DFT results

MACE-MPA-0 (machine-learned potential) gives an In-on-Sn substitution in trigonal ordered Si0.5Ge0.375Sn0.125 (P3m1) (1 of 4 replaced) a substitution energy of 0.40 eV. PBE+D3(BJ) predicts that Nb substituting for Hf (next to 4 S and 2 Se) in HfSSe (P2/m) (under -3% of biaxial strain in the (100) plane ({0001} on the underlying hexagonal axes), 1 in 8) has a substitution energy of 1.90 eV.